Calculated properties

r2SCAN+rVV10 gives the etch step (*N)2(*NH)SiCl + H2O(g) → (*N)2SiCl(OH)···*NH2 (H2O adding across the Si-N back bond (to *NH)) on β-Si3N4(0001) with 6.0 × 10¹⁴ Cl/cm² and 6.0 × 10¹⁴ NH/cm² (1.50 nm² surface cell) a zero-point correction to the activation barrier (from the adsorbed state) of -0.02 eV, a zero-point correction to the transition-state energy (relative to the separated reactants) of 0.02 eV and a zero-point correction to the adsorption energy before reaction of 0.03 eV.

r2SCAN+rVV10 predicts that the etch step (*NH)Si(CH3)3 + H2O(g) → *NH2 + Si(CH3)3(OH)(g) (H2O breaking the last Si-N back bond) on OH-terminated SiO2(101) (α-cristobalite, single silanols, 4.9 OH nm⁻²) (1.63 nm² surface cell) has a zero-point correction to the activation barrier (from the adsorbed state) of 0.06 eV, a zero-point correction to the transition-state energy (relative to the separated reactants) of 0.16 eV, a zero-point correction to the adsorption energy before reaction of 0.1 eV and a zero-point correction to the reaction energy (from the separated reactants to the separated products) of 0.01 eV.

r2SCAN+rVV10 gives the etch step *AlF + *O + HF(g) + H2O(g) → *AlF-F + *O-H + H2O(g) (HF splitting its H-F bond over AlF and O, with H2O as the proton's relay) on a-Al2O3 with 7.2 F atoms/nm² (one Al at the site, coordinated before reaction to one F (1.78 Å) and four O (1.80, 1.88, 1.88, 1.88 Å), cell area 1.11 nm²) (remark: one patch of a glass that a learned potential made; one site of one small amorphous model; the saddle covers only a later part of the step; the surface is metastable, as it has a lower form) a zero-point correction to the activation barrier (from the start of the path) of 0.00 eV and a zero-point correction to the transition-state energy (relative to the separated reactants) of 0.20 eV.

r2SCAN+rVV10 gives the reaction BCl3(g) → BCl2* + Cl* (dissociative adsorption) at two bonded surface atoms (bare Ge and bare Ge) on otherwise H-terminated Ge(110) (1.36 nm² surface cell) a zero-point correction to the activation barrier (from the adsorbed state) of -0.01 eV, a zero-point correction to the transition-state energy (relative to the separated reactants) of 0.00 eV, a zero-point correction to the adsorption energy before reaction of 0.01 eV and a zero-point correction to the reaction energy (from the separated reactants to the product) of 0.03 eV.